Simulation summary

substitutional Sn on the Mo site in amorphous Mo2C, unweighted average over sites
functional: PBEsol on r2SCAN geometries
remark: not checked against measurements; a learned potential made the glass; some hops differ from the host atom's; only 2 sites gave a value; sites were chosen for an easy hop of the host's atom
activation energy of the vacancy hop relative to that of Mo itself (difference in barriers minus vacancy binding): -1.09 eV